Computed values

unpassivated Ge(111)-2×2 surface with germanium adatoms, reaction SiH2I2(g) → SiH2I* + I* (dissociative adsorption; SiH2I goes to the Ge rest atom and I to the Ge adatom) at an adatom and the nearest rest atom (bare Ge and bare Ge), lateral cell area of 1.66 nm² by r2SCAN+rVV10 => d(Si–Ge) at the TS (bond formed) 2.98 angstrom, d(I–Ge) at the TS (bond formed) 3.31 angstrom, TS bond length of the Si–I bond that is cleaved 2.55 angstrom, lower bound on the imaginary frequency of the transition state 38 cm^-1